Calculated properties

According to r2SCAN+rVV10, F/Si(111), coverage 15.6 F nm⁻², adsorbed on the clean 2×2 adatom/rest-atom reconstruction (1.53 nm² cell) (remark: a rebuilt layer, which a real surface needn't reach; this method missed its lab check on level shifts) has a VBM of the upper half of the slab vs. vacuum of -6.87 eV and a lowest unoccupied eigenvalue of the upper half of the slab, aligned to the vacuum level of -5.30 eV. At the HSE06//r2SCAN+rVV10 level, clean hexagonal La2O3(0001) after uptake of 0.8 HF/nm² (1.20 nm² cell) (remark: a rebuilt layer, which a real surface needn't reach) shows a VBM of the upper half of the slab vs. vacuum of -6.23 eV and a lowest unoccupied eigenvalue of the upper half of the slab, aligned to the vacuum level of -1.10 eV. According to r2SCAN+rVV10, F-substituted rutile GeO2(110) (initially bare, 3.7 O/nm² replaced, 2 F per O) (1.07 nm² cell) (remark: sensitive to the slab's thickness) has a VBM of the upper half of the slab vs. vacuum of -9.17 eV and a lowest unoccupied eigenvalue of the upper half of the slab, aligned to the vacuum level of -6.20 eV.